an O vacancy with added N near the interface of amorphous SiO2 on amorphous InGaZnO4, 6.4 Å into the amorphous InGaZnO4 from interface 1 / TASK (remark: one site in one model; shallow levels aren't counted; the defect moves or rebonds away from this site; includes a wider rearrangement of the stack; a more oxidized form may be more stable) / lowest-formation-energy charge state with the Fermi level at the valence band edge of amorphous InGaZnO$_{4}$: 5 e